{"formula": "IrCl(CO)3 on NH/Ir(111) at a precoverage of 5.8 NH/nm²", "case": "in-plane cell area 1.03 nm²", "xc": "rev-vdW-DF2", "remark": "a bond is so stretched that an adsorbate may be little more than its pieces; the layer rearranges into a higher form than its reference, and a lower one may exist", "nearest-neighbor distance from adsorbate Ir to surface Ir [Å]": 2.65, "smallest bond length between C of the adsorbate and Ir of the surface [Å]": 2.00, "smallest bond length between Cl of the adsorbate and Ir of the surface [Å]": 2.42, "maximum Ir–C bond distance in the adsorbate [Å]": 2.05, "maximum C–O bond distance in the adsorbate [Å]": 1.19}